Computed values

InGa5P2As4 (P3m1), Zn substituting for Ga (site 5 of 5), 1 in 15
functional: PBE+D3
calculated widest gap near the Fermi level: 0.302 eV
calculated gap between filled and empty levels: 0.000 eV

MnP-type platinum monogermanide(001) slab (Pnma), 6.1 Å film
functional: optB88-vdW
density of states within about 0.2 eV of the Fermi level: 0.507 states/eV per atom

hexagonal BaAg5 (P6/mmm), V_Ag^{0} center (6-fold site), 36-atom cell, Ag-rich
functional: SevenNet-l3i5 (machine-learned potential)
formation energy: 0.42 eV

Nb4SeSTe6, sheet
functional: DFT (PBEsol)
mean distance to the nearest neighbour: 2.620 Å
height between the outermost atoms: 3.823 Å
lattice constant a: 7.060 Å
lattice constant b: 12.37 Å
mean distance from Se to its 3 nearest neighbours: 2.561 Å
mean distance from S to its 3 nearest neighbours: 2.414 Å

In2GaTe2Se (P3m1)
functional: DFT (r2SCAN)
lattice constant a: 4.266 Å
lattice constant c: 10.37 Å

orthorhombic calcium orthostannate(100) slab (Pbam), 8.6 Å film
functional: DFT (PBEsol)
calculated band gap: 1.76 eV
lab value: bulk Ca2SnO4 (Pbam): band gap 5.05 eV

Ca2VTaO6 (P4/mmm)
functional: DFT (PBE)
magnetic moment: 0.19 μB/atom

orthorhombic germanium telluride (Ibam), 2D sheet, 2 layers
functional: rev-vdW-DF2
mean distance to the nearest neighbour: 2.770 Å
height between the outermost atoms: 10.39 Å
mean spacing of the layers: 6.898 Å

TiBr2Cl2 (C2)
functional: DFT (LDA)
electron effective mass: 2.93 m_e

Ti8C5 (R-3m), neutral C vacancy (site 1 of 3), 26-atom cell
functional: DFT (PBE)
density of states within about 0.4 eV of the Fermi level: 0.636 states/eV per atom

tetragonal ScNi2Si2 (I4/mmm), V_Ni^{0} center, 25-atom cell, from the pure elements
functional: DFT (LDA)
remark: doubtful: it includes the strain energy of another functional's geometry
formation energy: 1.83 eV

orthorhombic SnSiO4(010) slab (Cmmm), 16.1 Å film
functional: DFT (PBEsol)
electron affinity: 5.67 eV